DFT results

According to ωB97M-V/SMD//B3LYP-D4, the aqueous cleavage of the Si-O bond of Si(OH)3-OPO(OH)2 (a cluster model of phosphosilicate glass) by HF2⁻ with NH4⁺ (associative mechanism, 3 additional explicit waters, preformed etchant complex at 1 mol/L) (remark: this method missed its lab check) has a gas-phase electronic component of the free-energy barrier at 25 °C of -6.0 kJ mol⁻¹, a continuum solvation component of the Gibbs free energy barrier at 25 °C of 33.9 kJ mol⁻¹, a zero-point vibrational energy (ZPVE) contribution to the Gibbs energy of activation at 25 °C of 2.4 kJ mol⁻¹, a thermal enthalpy correction to ΔG‡ (excluding ZPE) at 25 °C of -3.0 kJ mol⁻¹ and an entropy term (-TΔS) of the free energy barrier at 25 °C of 6.2 kJ mol⁻¹.
At the RPBE level, Zn at the Σ9 symmetric tilt grain boundary with [1$\bar{1}$0] tilt axis and (114) habit plane in fcc Ir (1 solute atom per 1.25 nm²) (remark: only its sign in r2SCAN was checked against measurements; the parted cell's thin grains changed as it relaxed) shows a ΔW$_{sep}$ per solute atom (Rice-Wang), as-cleaved solute site, negative for embrittlement of -0.61 eV.
According to r²SCAN+rVV10 on rev-vdW-DF2 geometries, an ordered monolayer of the carboxylic acid C19H38O2 (R-COOH → RCOO* + ½ H2, R = octadecyl) on adsorbate-free ZrN(100) (coverage 3.82 molecules nm⁻², 2 per surface cell) (remark: not checked against measurements) has a grafting energy per molecule from the vapour onto the ungrafted surface (favourable when negative) of -4.64 eV and a substrate workfunction (WF) before SAM deposition of 2.28 eV.
According to rev-vdW-DF2, an ordered monolayer of the thiol C6HF5S (R-SH → RS* + H*, R = pentafluorophenyl, H* on a surface anion) on adsorbate-free AlN(10$\bar{1}$0) (coverage 2.59 molecules nm⁻², 2 per surface cell) (remark: not checked against measurements) has a grafting energy per molecule from the vapour onto the ungrafted surface (favourable when negative) of -3.52 eV and a grafting energy per unit area from the vapour onto the ungrafted surface (negative = favourable) of -9.1 eV/nm².